Computed values

Within PBE, AuNa₂P (space group Cmcm) is found to have a density of 5.15 g/cm³, an energy above competing phases of -88 meV/atom and a cohesive energy of 2.67 eV/atom.

Within r2SCAN+rVV10, Rb₂Sc₂Se₅Sn (space group P2₁/m) is found to have a density of 4.18 g/cm³, an energy above competing phases of 36 meV/atom and a cohesive energy of 4.26 eV/atom.

Within r2SCAN, C₂CoMnO₆ (space group P2₁/c) is found to have a net magnetic moment of 0.00 μB/atom.

Be₄N₅Re (space group Cc) was studied in r2SCAN, where its net magnetic moment equals 0.00 μB/atom.